Computed values

DD-PBE0 on HSE06 geometries run on α-aluminium oxide, Rh substitutional on Al, charge +1, spin 1/2, about C1 symmetry, nucleus: O with 3 Al at 1.89 to 2.05 Å and 1 Rh at 1.98 Å, 1.98 Å from the atom with the most spin, mean of 2 alike finished: isotropic part of the ¹⁷O hyperfine tensor = -1.86 MHz, anisotropic ¹⁷O hyperfine coupling constant b (A∥ = a + 2b) = -4.88 MHz, oxygen-17 quadrupole coupling constant (QCC) = -4.35 MHz, site spin magnetisation (Voronoi-cell integration) = 0.018 electrons